First-principles data

DFT-PBEsol gives Zr2V3W4Mo (Cmm2) (+1% uniaxial strain along [010]) a N(E) within ~0.2 eV of EF of 0.951 states/eV per atom, a ΔE vs. the undeformed cell of 0.999 meV/atom and a uniaxial stress σ (positive in tension) of 2.103 GPa.
DFT-PBEsol predicts that SnGeSi (Imm2) (+1.6% biaxial strain in the (100) plane) has a N(E) within ~0.2 eV of EF of 0.125 states/eV per atom, a ΔE vs. the undeformed cell of 4.644 meV/atom and a mean biaxial stress (tension positive) of 1.885 GPa.
SCAN predicts that Pb5C3Ge2 (P3m1) has a N(E) within ~0.2 eV of EF of 0.206 states/eV per atom.
PBE+D3(BJ) predicts that AlIn3N2As2 (Pm, No. 6) (uniaxial strain ∥ [100]: -2.25%, transverse dimensions constant) has a N(E) within ~0.2 eV of EF of 0.127 states/eV per atom, a ΔE vs. the undeformed cell of 2.772 meV/atom and a uniaxial stress σ (positive in tension) of -2.128 GPa.
DFT-PBE predicts that rock-salt TiN (Fm-3m) has a N(E) within ~0.2 eV of EF of 0.425 states/eV per atom, a Hill-averaged shear modulus GH of 183.5 GPa, an E_VRH of 450.5 GPa, an elastic stiffness coefficient c11 of 568.6 GPa, an elastic stiffness coefficient c12 of 129.6 GPa and an elastic stiffness coefficient c44 of 162.7 GPa. Experimentally, it has a shear modulus of 173 GPa (Brillouin scattering), a Young's modulus of 440 GPa, a C11 of 631 GPa (cubic), a C12 of 165 GPa (cubic) and a C44 of 163 GPa (cubic).
DFT-PBE predicts that Pt4SiGe3 (Pm, No. 6) ((001) biaxial strain, ε∥ = -3.6%, ε⊥ = 0) has a N(E) within ~0.2 eV of EF of 0.445 states/eV per atom, a ΔE vs. the undeformed cell of 49.12 meV/atom and a mean biaxial stress (tension positive) of -12.83 GPa.
LAK predicts that Ag2As2S3Te3 (Cm, No. 8) has a N(E) within ~0.2 eV of EF of 0.346 states/eV per atom.
DFT-PBE predicts that TiAl (P-6m2, No. 187) ((0001) biaxial strain, ε∥ = +2%, ε⊥ = 0) has a N(E) within ~0.2 eV of EF of 1.355 states/eV per atom, an average vF of 2.801 10⁵ m/s, a ΔE vs. the undeformed cell of 7.904 meV/atom and a mean biaxial stress (tension positive) of 4.278 GPa.
DFT (r2SCAN) predicts that MnP-type PtGe (Pnma, No. 62) has a N(E) within ~0.2 eV of EF of 0.236 states/eV per atom.
PBE+D4 predicts that Ga2NP (P3m1, No. 156) ((0001) in-plane biaxial strain of -4.5%) has a N(E) within ~0.2 eV of EF of 0.099 states/eV per atom, a ΔE vs. the undeformed cell of 49.38 meV/atom and a mean biaxial stress (tension positive) of -12.05 GPa.
DFT-PBEsol predicts that Au4In3Sn (Pmm2, No. 25) ((010) biaxial strain, ε∥ = +3%, ε⊥ = 0) (remark: doubtful: the k-mesh, or the interpolation on it, may be too coarse) has a N(E) within ~0.2 eV of EF of 0.326 states/eV per atom.
DFT (r2SCAN) gives Nb2C (P-3m1, No. 164) ((0001) in-plane biaxial strain of -0.5%) a N(E) within ~0.2 eV of EF of 0.325 states/eV per atom, a ΔE vs. the undeformed cell of 1.139 meV/atom and a mean biaxial stress (tension positive) of -2.576 GPa.
DFT-PBEsol predicts that Sn2Zn2Se3Te (P4/mmm, No. 123) has a N(E) within ~0.2 eV of EF of 0.233 states/eV per atom.
optB88-vdW gives AgAl3 (Pm-3m, No. 221) a N(E) within ~0.2 eV of EF of 0.346 states/eV per atom and an average vF of 13.33 10⁵ m/s.
DFT-PBE predicts that TaW2CN2 (P-6m2, No. 187) has a N(E) within ~0.2 eV of EF of 0.318 states/eV per atom.
TPSS gives fcc Ir (Fm-3m) a N(E) within ~0.2 eV of EF of 0.908 states/eV per atom and an average vF of 7.939 10⁵ m/s.
DFT-PBEsol gives PtPbCSn (P3m1) a N(E) within ~0.2 eV of EF of 0.454 states/eV per atom.
revPBE predicts that NiTaNbMo3 (Cmm2) has a N(E) within ~0.2 eV of EF of 0.745 states/eV per atom.
DFT-PBEsol predicts that NbMoCo4 (F-43m, No. 216) ((001) in-plane biaxial strain of -3.6%) has a N(E) within ~0.2 eV of EF of 1.663 states/eV per atom, a ΔE vs. the undeformed cell of 43.83 meV/atom and a mean biaxial stress (tension positive) of -17.26 GPa.
DFT (LDA) gives an isolated sheet of LaNbSe6 a N(E) within ~0.2 eV of EF of 0.310 states/eV per atom.
DFT (r2SCAN) gives hexagonal HfB2 (under uniaxial strain of +0.8% in the [0001] direction) a N(E) within ~0.2 eV of EF of 0.096 states/eV per atom, a ΔE vs. the undeformed cell of 0.811 meV/atom and a uniaxial stress σ (positive in tension) of 3.427 GPa.
optB88-vdW gives In2NP (P-6m2, No. 187) (remark: doubtful) a N(E) within ~0.2 eV of EF of 0.220 states/eV per atom.
DFT-PBEsol predicts that WSiC2 (P3m1, No. 156) ((0001) in-plane biaxial strain of +1.5%) has a N(E) within ~0.2 eV of EF of 0.254 states/eV per atom, an average vF of 4.683 10⁵ m/s, a ΔE vs. the undeformed cell of 7.340 meV/atom and a mean biaxial stress (tension positive) of 6.798 GPa.
PBE+D3 predicts that Ag3Sn (P-6m2, No. 187) (at 7.5 GPa) has a N(E) within ~0.2 eV of EF of 0.256 states/eV per atom and an average vF of 12.85 10⁵ m/s.
DFT (r2SCAN) gives CdAlS2F (P4/mmm, No. 123) (at the lattice parameters of PbAlS2F) a N(E) within ~0.2 eV of EF of 0.119 states/eV per atom.
DFT-PBE predicts that RhPt (R-3m, No. 166) ((10-10) biaxial strain, ε∥ = -4.5%, ε⊥ = 0) has a N(E) within ~0.2 eV of EF of 1.510 states/eV per atom, an average vF of 4.656 10⁵ m/s, a ΔE vs. the undeformed cell of 129.6 meV/atom and a mean biaxial stress (tension positive) of -35.68 GPa.
WC predicts that Pd2Si (P63/mmc) (at 20 GPa) has a N(E) within ~0.2 eV of EF of 0.401 states/eV per atom.
DFT (r2SCAN) predicts that MoCoZn2 (P4/mmm, No. 123) (applied [001]–[110] shear of +6.75%) has a N(E) within ~0.2 eV of EF of 0.400 states/eV per atom, an average vF of 5.361 10⁵ m/s, a spin polarization near the Fermi level of -7.86 % and a maximum spin magnetic moment on a single atom of 1.762 Bohr magnetons.
DFT-PBEsol gives TaWN2 (P-6m2, No. 187) a N(E) within ~0.2 eV of EF of 0.395 states/eV per atom and an average vF of 5.825 10⁵ m/s.
DFT (LDA) predicts that Cu3Sn (P63/mmc, No. 194) ((0001) in-plane biaxial strain of -3%) has a N(E) within ~0.2 eV of EF of 0.262 states/eV per atom and a mean biaxial stress (tension positive) of -6.736 GPa.
DFT-PBE gives TaSiC2 (P63mc, No. 186) (at 5 GPa) a N(E) within ~0.2 eV of EF of 0.337 states/eV per atom.
RPBE predicts that Ru2Al3 (I4/mmm) (remark: doubtful) has a N(E) within ~0.2 eV of EF of 0.280 states/eV per atom.